DFT results

Within r2SCAN+U, AuCuTl2O2 (space group F222, orthorhombic) is found to have a calculated density of 9.50 g/cc and an energy above the lowest-energy combination of other phases of 90 meV atom⁻¹.
Within r2SCAN+D4, ScSiTe (space group P-3m1) is found to have a calculated density of 4.56 g/cc, an energy above the lowest-energy combination of other phases of 231 meV atom⁻¹ and a DOS at EF of 0.21 per eV per atom.
SnBrF (space group Pnma, orthorhombic) was studied in DFT (r2SCAN), where its calculated density equals 4.70 g/cc, its energy above the lowest-energy combination of other phases equals -2 meV atom⁻¹ and its E_coh equals 3.46 eV per atom.
Within DFT (r2SCAN), BaMgO2 (space group P3121) is found to have a calculated density of 4.74 g/cc, an energy above the lowest-energy combination of other phases of 55 meV atom⁻¹ and an E_coh of 5.17 eV per atom.
In the lab, BeSiN2 (wurtzite, P63mc) shows a density of 3.12 g/cm³ (pycnometric). BeSiN2 (space group P-42c) was studied in r2SCAN+rVV10, where its calculated density equals 3.27 g/cc, its energy above the lowest-energy combination of other phases equals 5 meV atom⁻¹ and its E_coh equals 6.03 eV per atom.
GaNi2Ge (space group Pmm2, orthorhombic) (NM calculation) was studied in DFT (r2SCAN), where its calculated density equals 7.77 g/cc, its E_coh equals 4.28 eV per atom and its DOS at EF equals 0.582 per eV per atom.
As measured, ReO2 (Pbcn) has a density of 11.4 g/cm³ (orthorhombic, 298 K). Within r2SCAN+rVV10, beta-rhenium(IV) oxide is found to have a calculated density of 11.70 g/cc, an energy above the lowest-energy combination of other phases of -112 meV atom⁻¹ and an E_coh of 6.26 eV per atom.
Fe4B6O13 (space group Cm) was studied in r2SCAN+U, where its calculated density equals 3.13 g/cc and its energy above the lowest-energy combination of other phases equals 96 meV atom⁻¹.
VCuO2 (space group C2/m, monoclinic) was studied in r2SCAN+U, where its calculated density equals 5.38 g/cc and its energy above the lowest-energy combination of other phases equals 49 meV atom⁻¹.
Within DFT (r2SCAN), ZrTi (space group Pmma) is found to have a calculated density of 5.67 g/cc, an E_coh of 5.14 eV per atom and a DOS at EF of 0.905 per eV per atom.
Ag2BeGeTe4 (space group I-4) was studied in DFT (r2SCAN), where its calculated density equals 5.84 g/cc, its energy above the lowest-energy combination of other phases equals -6 meV atom⁻¹ and its E_coh equals 3.00 eV per atom.
Within r2SCAN+U, Lu4GeMo3O14 (space group R3) is found to have a calculated density of 8.21 g/cc and an energy above the lowest-energy combination of other phases of 4 meV atom⁻¹.